ZrNi6Al (P4/mmm), +3% biaxial strain in the (110) plane, other dimensions held
functional: r2SCAN-L
calculated energy gap: 0.00 eV

FrNa2AsSe4 (I-42m)
functional: r2SCAN
remark: doubtful
directionally averaged hole effective mass (harmonic mean): 1.703 mₑ

rhombohedral PbGeSi$_6$ (R3m, rhombohedral)
functional: PBEsol
softest optical mode frequency at q = 0 (negative if unstable): 61.67 cm-1
lattice thermal conductivity (κ$_{xx}$ + κ$_{yy}$ + κ$_{zz}$)/3 at 300 K: 21.54 W/(m K)
lattice contribution to the thermal conductivity normal to the c axis at 300 K: 20.96 W/(m K)
lattice thermal conductivity parallel to c (300 K): 22.70 W/(m K)
κ$_l$,avg (300 K, no isotope scattering): 22.42 W/(m K)

monoclinic CoTe$_5$ (P2/m, monoclinic), at a pressure of 3 GPa
functional: HSE06
remark: without LO-TO splitting
highest-frequency Γ mode without LO–TO splitting: 245 cm-1

rhombohedral CsWBr$_6$ (cesium hexabromotungstate(V)) (R$\bar{3}$m, rhombohedral), (0001) biaxial strain, ε$_∥$ = +4.5%, ε$_⊥$ = 0
functional: mBEEF
DOS near E$_F$ (about ±0.2 eV): 1.596 states/eV per atom
ΔE vs. the undeformed cell: 8.054 meV/atom
average of the two in-plane principal stresses (tension taken as positive): 0.732 GPa

trigonal K$_3$Ta$_2$BiO$_9$ (P$\bar{3}$m1, trigonal)
functional: HISS
m$_e$*: 0.49 mₑ

Rh2CuSi (Fm-3m)
functional: PET-MAD-S 1.6 (machine-learned potential)
atomic volume: 12.4 Å^3/atom

orthorhombic TaNb (Cmmm, orthorhombic)
functional: PBEsol
K$_0$: 195 GPa

cubic Hf$_3$VN (Pm$\bar{3}$m, cubic)
functional: r2SCAN
atomic volume: 16.9 Å^3/atom

AuRh3 (P-6m2)
functional: HSE06
remark: doubtful: it includes the strain energy of another functional's geometry
formation enthalpy: 0.21 eV atom⁻¹

tetragonal MgBeGe$_2$P$_4$ (I$\bar{4}$, tetragonal), same cell size and shape as MgBeSi$_2$P$_4$
functional: DD-PBE0
calculated direct gap E$_g$,dir: 1.759 eV

orthorhombic Pt$_3$PdSi$_2$ (C222, orthorhombic)
functional: LDA (VWN)
calculated energy gap: 0.00 eV

rhombohedral MgTl$_2$Se$_4$ (R$\bar{3}$m, rhombohedral), same cell size and shape as MgIn$_2$Se$_4$
functional: PET-OMAD-S+D3(BJ) (machine-learned potential)
softest optical mode frequency at q = 0 (negative if unstable): 19.83 cm-1

tetragonal CoPdNi$_2$ (P4/mmm, tetragonal)
functional: PBEsol
DOS near E$_F$ (about ±0.2 eV): 1.505 states/eV per atom
average v$_F$: 2.425 10⁵ m/s
spin polarization ratio near the Fermi energy: -78.59 %
polycrystalline shear modulus in the Voigt-Reuss-Hill approximation: 101.3 GPa
VRH-averaged elastic modulus E: 263.2 GPa
elastic tensor component C$_{11}$: 307.2 GPa

Na3HF2 (Immm)
functional: LDA
softest optical mode frequency at q = 0 (negative if unstable): 161.1 cm-1

monoclinic Hg$_3$Ga$_3$Sb$_2$AsTe$_3$ (Cm, monoclinic)
functional: r2SCAN
mass density: 6.810 g/cm3
mean nearest-neighbour distance: 2.624 Å
a: 7.585 Å
b: 13.15 Å
c-axis lattice parameter: 7.809 Å
conventional-cell β: 108.8 degrees